Simulation summary

Br-atom loss on electron ionization of gaseous HOBr (products: OH⁺ + Br + 2 e⁻) was studied in ωB97M-V//ωB97X-D3(BJ) (remark: not checked against measurements), where its thermochemical threshold energy at 0 K equals 15.00 eV.
the gas-phase ion-pair formation e⁻ + BCl(NMe2)2 → B(NMe2)2⁺ + Cl⁻ + e⁻ was studied in B2GP-PLYP-D3(BJ)//ωB97X-D3(BJ) (remark: not checked against measurements), where its thermochemical threshold energy at 0 K equals 6.49 eV.
Within B2GP-PLYP-D3(BJ)//ωB97X-D3(BJ), the gas-phase dissociative ionization e⁻ + Al(nBu)Cl2 → AlCl2 + nBu⁺ (rearranged) + 2 e⁻ (remark: not checked against measurements) is found to have a thermochemical threshold energy at 0 K of 10.40 eV.
the gas-phase ion-pair formation e⁻ + SiMe2Et → SiMe2⁻ + C2H5⁺ + e⁻ was studied in ωB97M-V//ωB97X-D3(BJ) (remark: not checked against measurements), where its thermochemical threshold energy at 0 K equals 10.06 eV.
the electron-impact fragmentation of IF$_{3}$ gas into the cation IF$_{2}$⁺ and the atomic anion F⁻ was studied in r²SCAN-D4//ωB97X-D3(BJ) (remark: not checked against measurements), where its thermochemical threshold energy at 0 K equals 9.72 eV.
the gas-phase dissociative ionization e⁻ + InMeBr2 → InMeBr + Br⁺ + 2 e⁻ was studied in PBE0-D3(BJ)//ωB97X-D3(BJ) (remark: not checked against measurements), where its thermochemical threshold energy at 0 K equals 15.14 eV.
Within r²SCAN-D4//ωB97X-D3(BJ), the gas-phase ion-pair process e⁻ + TiF$_{3}$(OH) → TiF$_{3}$⁺ + OH⁻ + e⁻ (remark: not checked against measurements) is found to have a thermochemical threshold energy at 0 K of 12.20 eV.
the gas-phase dissociative ionization e⁻ + Ru(allyl)Cl(CO)3 → Ru(allyl)(CO)3⁺ + Cl + 2 e⁻ was studied in r²SCAN-D4//ωB97X-D3(BJ) (remark: not checked against measurements), where its thermochemical threshold energy at 0 K equals 10.34 eV.
Within B2GP-PLYP-D3(BJ)//ωB97X-D3(BJ), Ir(CO)$_{2}$(NO)⁻ formation through loss of neutral CO in DEA to gaseous Ir(CO)$_{3}$(NO) (remark: not checked against measurements; spin-contaminated) is found to have a thermochemical threshold energy at 0 K of -0.22 eV.
the gas-phase dissociative electron attachment e⁻ + ScCl2(NEtMe) → ScCl2⁻ + NEtMe was studied in ωB97M-V//ωB97X-D3(BJ) (remark: not checked against measurements), where its thermochemical threshold energy at 0 K equals 2.21 eV.
the gas-phase electron-impact dissociative ionization e + Ru(CO)$_{4}$(PH$_{3}$) → Ru(CO)$_{3}$(PH$_{3}$)⁺ + CO + 2e was studied in PBE0-D3(BJ)//ωB97X-D3(BJ) (remark: not checked against measurements), where its thermochemical threshold energy at 0 K equals 8.40 eV.
the gas-phase dissociative ionization e⁻ + nPrSH → C2H5⁺ + CH2SH + 2 e⁻ (parent molecule: 1-propanethiol) was studied in CCSD(T)//ωB97X-D3(BJ) (remark: not checked against measurements), where its thermochemical threshold energy at 0 K equals 11.59 eV.
cleavage of the SiH$_{3}$–vinyl bond upon electron attachment to the isolated molecule to give the SiH$_{3}$⁻ anion and C$_{2}$H$_{3}$ was studied in PBE0-D3(BJ)//ωB97X-D3(BJ) (remark: not checked against measurements), where its thermochemical threshold energy at 0 K equals 2.62 eV.
dissociative electron capture by gaseous SnHF$_{2}$ to give SnHF + F⁻ was studied in PBE0-D3(BJ)//ωB97X-D3(BJ) (remark: not checked against measurements), where its thermochemical threshold energy at 0 K equals 0.25 eV.
Within PBE0-D3(BJ)//ωB97X-D3(BJ), the gas-phase dissociative electron attachment e⁻ + TaMeCl3 → TaCl3 + CH3⁻ (remark: not checked against measurements; a ground state's spin is unsure) is found to have a thermochemical threshold energy at 0 K of 2.95 eV.
Within PBE0-D3(BJ)//ωB97X-D3(BJ), the gas-phase dissociative ionization e⁻ + GaMe2(dmae) → GaMe2⁺ + dmae + 2 e⁻ (dmae: 2-dimethylaminoethoxo) (remark: not checked against measurements) is found to have a thermochemical threshold energy at 0 K of 10.35 eV.